DFT results

Q: What does HSE06 give for interstitial O near the interface of amorphous HfO2 on amorphous InGaZnO4 (5.5 Å into the amorphous HfO2 from interface 2, bonded to 2 Hf + 1 O at charge +2, bonded to 3 Hf at charge -2) (remark: one site in one model; a metastable level; the defect moves or rebonds away from this site; its depth differs with its charge; this method missed its lab check; includes rebonding)?
A: The mass-weighted displacement ΔQ between charge states +2 and +1 is 12.1 amu^½ Å.

Q: What does r²SCAN+rVV10 give for free-standing BiOCl monolayer with P at the O site (remark: one charge is never the lowest in HSE06 (negative U); such values missed their lab check)?
A: The (+/0) CTL above the VBM is 2.55 eV, the (+/0) CTL below the CBM is 0.64 eV, the absolute (+1/0) transition level (vacuum level = 0) is -5.16 eV, the (0/-) CTL above the VBM is 1.23 eV, the (0/-) CTL below the CBM is 1.96 eV and the absolute (0/-1) transition level (vacuum level = 0) is -6.48 eV.

Q: What does HSE06 on r²SCAN geometries give for a Ga atom (bonded to 4 O at 1.82 to 2.00 Å) in amorphous In-Ga oxide (In:Ga = 1:5) (defect-free, quenched sample 5) (remark: such values missed their lab check; a learned potential made the glass)?
A: The C_Q (e²qQ/h) of ⁷¹Ga is 30.2 MHz.

Task: estimate the rev-vdW-DF2 result for the band of the C-C stretch of CH bonded to two C and Co (mixed with the bend of CH bonded to two C and Co; the higher in wavenumber of 2 such; 2 modes per cell) at the reacting site after the step CoCp(CO)2 → Co(C5H5)(CO)* + CO* on bare Ir(111) (1.0 nm² cell) (remark: such values missed their lab check in r2SCAN+rVV10; the product may have lower forms).
Answer: intensity-weighted harmonic frequency ΣI_iω_i/ΣI_i 1339 cm-1

Task: estimate the HSE06 result for Ca on the Zr site next to Ta on the Zr site in m-zirconium(IV) oxide (charge -2, spin 1/2, about C1 symmetry, nucleus: Zr with 7 O at 2.07 to 2.27 Å, 3.46 Å from the atom with the most spin) (remark: hardly checked against measurements for such a metal; the isotropic part lacks core polarization).
Answer: anisotropic component (A∥ − A_iso)/2 of the ⁹¹Zr hyperfine tensor -0.53 MHz

Task: estimate the HSE06 result for S on the O site next to an interstitial F atom in monoclinic hafnium(IV) oxide (No. 14) (charge 0, spin 1/2, on the O site with 3 Hf at a mean 2.08 Å, about C1 symmetry, nucleus: Hf with 7 O at 2.10 to 2.25 Å and 1 S at 2.55 Å, 2.55 Å from the atom with the most spin) (remark: this charge is never the stable one; the isotropic part lacks core polarization).
Answer: Hf-177 isotropic HFCC -11.4 MHz and ¹⁷⁷Hf anisotropic hyperfine parameter b (A∥ = a + 2b) 0.58 MHz

Task: estimate the r²SCAN+rVV10 result for 7.5 HBr nm⁻² on initially bare hexagonal La2O3(0001) (surface area of 1.20 nm² per cell) (remark: a rebuilt layer, which a real surface needn't reach; from a provisional projection).
Answer: mean Br-La ICOHP for added bromine bonded to 3 La -2.02 eV and ICOBI-derived mean bond order of Br–La bonds formed by added Br having 3 La in the first coordination shell 0.35

Q: What does r2SCAN give for an O atom (bonded to 1 In, 1 Ga and 1 Zn; 1.52 Å from the defect) at interstitial H (charge +1; as a hydroxyl; nearest metals Ga at 2.3 Å, In at 2.5 Å, In at 2.5 Å, Ga at 2.6 Å and Ga at 2.8 Å) in amorphous indium gallium zinc oxide with an atomic ratio of In:Ga:Zn = 1:4:1 (remark: such values missed their lab check; a learned potential made the glass)?
A: The ¹⁷O NMR quadrupolar coupling parameter C_Q is 3.39 MHz and the η (EFG) is 0.64.

Q: What does r2SCAN give for Al on the Si site next to an interstitial F atom in alpha-quartz silicon(IV) oxide (net magnetization 0 μB (q = 0), 1 μB (q = -1)) (remark: the same atoms are lower as another defect)?
A: The mass-weighted displacement ΔQ between charge states 0 and -1 is 10.00 amu^½ Å and the largest atomic displacement between the 0 and -1 charge states is 1.90 angstrom.

Task: estimate the r2SCAN result for beryllium-doped GaSb (F-43m) with a dopant concentration of 2.7×10²⁰ atoms/cm³ (1.56% of the gallium replaced) (periodically repeated neutral impurity, at the pure host's r2SCAN+rVV10 lattice constants, SOC not included) (remark: not checked against measurements).
Answer: energy difference between the valence band edge and the Fermi level (Ev − EF) 0.162 eV and EC − EF 0.681 eV

Q: What does HISS give for a Si monovacancy near the interface between Al2O3 and Si(001) (3.0 Å into the Si from interface 2, the lower (001) face of Si against Al2O3, at a site bonded to 4 Si) (remark: one site in one model; shallow levels aren't counted; a nearby site is lower; a lower state of another sort isn't counted; includes a wider rearrangement of the stack; a broken-symmetry spin state)?
A: The charge state of lowest formation energy with EF at the silicon valence band edge is 1 e and the q(EF = EC), Si is -2 e.

Task: estimate the RPBE//rev-vdW-DF2 result for *CH3CH(CH3)CH3 → *CH3CH(CH2)CH3 + *H on Ni2Al3(10-11) (Al-terminated) (remark: not checked against measurements).
Answer: ΔEr (each adsorbed species calculated separately) -0.18 eV

Task: estimate the rev-vdW-DF2 result for the decomposition of WO2Cl2* to WOCl2* + O* over silicon-terminated tetragonal WSi2(112) with preadsorbed tungsten (18.5 atoms/nm²) (in-plane cell area 1.24 nm²) (remark: this method missed its lab check on clean surfaces' barriers; the barrier may be too high, as the path starts above the reactants' lowest state; the surface itself rearranges; the layer is metastable; only an estimate, as no saddle converged; further bonds break past the saddle).
Answer: transition-state energy relative to the gas-phase reactant -6.58 eV

Q: What does PBEsol give for the band of the bend of NH bonded to two B and Si (mixed with the bend of NH bonded to two Si; the lower in wavenumber of 2 such; one mode per cell) at the reacting site after the step N-H* + B2H6 → N-B2H5* + H2 on β-Si3N4(0001) with NH2 and NH coverages of 6.0 and 6.0 nm⁻² (in-plane cell area of 1.5 nm²) (remark: not checked against measurements; the product may have lower forms)?
A: The integrated IR absorption intensity per cell, polarised along the surface normal is 0.7 km/mol.

Q: What does ωB97X-D3(BJ) give for the W(CH3)6···CH3 pre-reaction complex for gas-phase abstraction leading to W(CH2)(CH3)5 + CH4 (S = 1/2)?
A: The S − ΣS(free reactants) at 298 K, 1 bar is -100.9 J/(mol K), the Hirshfeld group charge Q of the atoms originating from the first reactant is -0.02 e and the net spin population on the first reactant fragment is 0.04.

Task: estimate the RPBE result for elemental ruthenium (No. 194) (sheared along [2-1-10] on (0001), cell otherwise free to relax) (remark: past the first instability in r2SCAN).
Answer: true shear stress τ at γ = 10.5% 15.4 GPa, true shear stress τ at γ = 14% 17.3 GPa, true shear stress τ at γ = 15.8% 17.6 GPa, true shear stress τ at γ = 17.5% 17.4 GPa, true shear stress τ at γ = 18.4% 17.0 GPa and true shear stress τ at γ = 19.2% 16.6 GPa

Q: What does LAK on r²SCAN geometries give for an O atom (bonded to 2 In and 1 Ga; 3.74 Å from the defect) at an O vacancy holding two H (charge +2; as one H on metal and a hydroxyl; the missing O was bonded to 2 In and 1 Ga; nearest metals Ga at 1.9 Å, In at 2.3 Å, In at 2.4 Å, In at 3.4 Å and Ga at 3.5 Å) in amorphous In-Ga mixed oxide with a molar In-to-Ga ratio of 1:2 (remark: such values missed their lab check; a learned potential made the glass; includes a lasting rearrangement of the glass)?
A: The ¹⁷O NMR quadrupolar coupling parameter C_Q is 4.55 MHz.

Q: What does B3LYP-D4/C-PCM with 12 explicit outer waters give for the neutral complex [MoO(C5H7O2)(OH)2(H2O)] in water (octahedral, doublet, ligand bound by 2 carbonyl O; ligand, in any protonation state: acetylacetonate)?
A: The average Mo–O_carbonyl distance is 2.066 angstrom, the Mo–oxo bond length (avg.) is 1.697 angstrom, the ⟨r(Mo–OOH)⟩ is 1.954 angstrom, the d_avg(Mo–OH₂) is 2.345 angstrom, the number of hydrogen bonds donated to outer-sphere water molecules is 2 and the number of hydrogen bonds donated to the solute by outer-shell water molecules is 4.

Task: estimate the r²SCAN on HSE06 geometries result for N on the O site next to N on the O site in C-type yttrium sesquioxide (charge -1, spin 1/2, about C2 symmetry, nucleus: Y with 2 N at 2.25 to 2.26 Å and 4 O at 2.30 to 2.35 Å, 2.25 Å from the atom with the most spin) (remark: this charge is never the stable one).
Answer: spin density integrated over the atom's Voronoi cell -0.019 electrons

Q: What does RPBE give for a single Mg adatom on θ-TaN(0001), with a full layer of NH in the places of the next N (remark: the same calculation in r2SCAN+rVV10 missed its lab check on barriers; an idealized termination)?
A: The Ea for hopping along the fast-diffusion direction is 0.574 eV.

Q: What does DD-r²SCAN give for Pt on a lattice site next to an interstitial O atom in c-elemental silicon (global-minimum configuration found for each charge state)?
A: The (+/0) CTL above the VBM is 0.12 eV, the shift per unit pressure of the (+1/0) defect level measured from the valence band edge, ET − EV is -7 meV/GPa and the pressure coefficient of EC − ε(+1/0) is -10 meV/GPa.

Q: What does RPBE give for CdSe (P63mc) (wurtzite structure, in tension along [0001], other stresses relaxed)?
A: The tensile stress (true) at 13.8% extension is 5.28 GPa and the tensile stress (true) at 15% extension is 4.94 GPa.

Q: What does r2SCAN give for rock salt AlN with Li on 8.33% of the cation sites and Hf on 16.7% of the cation sites (stress-free, one quasi-random Al36Hf8Li4N48 cell) (remark: the same calculation in r2SCAN+rVV10 missed its lab check)?
A: The ΔE relative to wurtzite is 195.0 meV per formula unit.

Task: estimate the HSE06 result for a regular C-C bond plus N near the SiO2-on-4H-SiC interface, polar faces, model 4 (1.1 Å deep in 4H-SiC, interface 1, Si-face (0001) 4H-SiC/SiO2) (remark: one site in one model; the defect moves or rebonds away from this site; this method missed its lab check).
Answer: Fermi contact term of the C-13 hyperfine interaction on the highest-spin-density atom, charge state +2 114.1 MHz

Q: What does r²SCAN-D4/SMD//B3LYP-D4 give for the aqueous-phase oxidation of In(OH)2(H2O)-SbH2 (a model cluster for InSb) with Br2 at the In-Sb bond (3 additional explicit water molecules, 1 M etchant, stepwise oxidation) (remark: this method missed its lab check; no saddle was found, so a constrained structure stands in for it; in ωB97M-V/SMD it lies below a neighboring minimum, so is no barrier from that side; includes the metal's uptake of water; the metal may hold too few waters)?
A: The Gibbs free energy of TS2 (Sb–O bond formation) relative to the separated reactants at 25 °C is -188.3 kJ/mol.

Task: estimate the HISS result for Bi on the In site in zinc-blende indium monophosphide (net magnetization 1 μB (q = +1), 0 μB (q = 0)) (remark: such values missed their lab check).
Answer: vertical optical emission energy, conduction band to defect, charge +1 before capture 0.61 eV, optical ionization energy (vertical) for electron detrapping from charge 0 0.94 eV, vertical emission energy for recombination of a valence band hole with the defect in charge state 0 0.79 eV and vertical optical ionization energy, hole to the valence band, initial charge state +1 1.12 eV

Task: estimate the r2SCAN result for H interstitial near the amorphous HfO2/amorphous SiO2 interface (on the a-HfO2 side, 0.1 Å from interface 1, bonds: 1 O at charge +1, 1 Si at charge -1) (remark: one site in one model; includes a wider rearrangement of the stack; not converged with the cell's size; the same calculation in HSE06 missed its lab check).
Answer: +1/-1 CTL referenced to the VBM of amorphous HfO2 2.68 eV

Q: What does r²SCAN+rVV10 give for the etch step (*Ge)2(*GeF)GeF + Br2(g) → (*Ge)2GeBrF + *GeBrF (Br2 breaking the Ge-Ge dimer bond) on F/Ge(100)-(2×1) with F-Ge-Ge-F dimers (simulation cell of 1.28 nm²)?
A: The outward dipole moment of the cell with the products adsorbed, relative to the unreacted surface is 0.35 e Å.

Task: estimate the ωB97X-D3(BJ) result for the oxidative addition reaction NiCl2 + CH3CH2I → Ni(C2H5)Cl2I in the gas phase (remark: spin-contaminated; a ground state's spin is unsure; a species has a lower, rearranged form).
Answer: internuclear distance R(C-I) of the ruptured bond in the reaction product 3.63 angstrom, Mayer bond order of the broken C-I bond in the product 0.00, Ni-C distance in the product (new bond) 2.00 angstrom, Mayer bond order of the new Ni-C bond in the product 0.72, Ni-I distance in the product (new bond) 2.61 angstrom and Mayer bond order of the new Ni-I bond in the product 0.57

Q: What does HSE06 give for an As vacancy with added F near the interface of Al2O3 on Ga-terminated GaAs(001) (1.7 Å into the GaAs from interface 1, the upper cation-terminated (001) face of GaAs against Al2O3) (remark: one site in one model; this method missed its lab check)?
A: The Fermi contact coupling of 69Ga at the atom carrying the most spin, charge state +1 is 3296.2 MHz.

Task: estimate the HSEsol result for the Be–vacancy pair in carbon (No. 227) (global-minimum configuration found for each charge state).
Answer: (-/2-) CTL above the VBM 2.76 eV, shift per unit pressure of the (-1/-2) defect level measured from the valence band edge, ET − EV 6 meV/GPa and pressure coefficient of EC − ε(-1/-2) -1 meV/GPa

Task: estimate the LAK on r²SCAN geometries result for an In atom (neighbours O at 2.06, 2.10, 2.12, 2.14 and 2.32 Å; nearest metal In at 3.16 Å; 2.47 Å from the defect) at an O vacancy (charge +2; the missing O was bonded to 3 In; nearest metals In at 2.3 Å, In at 2.5 Å, In at 2.8 Å, In at 3.2 Å and In at 3.2 Å) in amorphous In-Zn mixed oxide with a molar In-to-Zn ratio of 5:1 (remark: such values missed their lab check, which had only other elements; a learned potential made the glass).
Answer: quadrupole coupling constant C_Q of ¹¹⁵In 163 MHz and η (EFG) 0.70